r2SCAN predicts that GaAl3As4 (space group P-43m) (-3% biaxial strain in the (001) plane) has a total energy per atom referenced to zero strain of 16.71 meV per atom and an average of the two in-plane principal stresses (tension taken as positive) of -4.026 GPa. HSE12 predicts that RuPt (space group P4/nmm) (remark: without LO-TO splitting) has a highest Γ-point phonon frequency of 255 cm^-1.